Calculated properties

compound, symmetry, method, remark, mixing energy relative to Ni2Al3 and Cu2Al3 in the I4/mmm structure [meV per atom]
CuNiAl3, Cmcm, OFR2, doubtful: the cell and its end members may not have kept one structure, 24.66
CuNi3Al6, Amm2, HSE06 hybrid DFT, doubtful: the cell and its end members may not have kept one structure, 2.962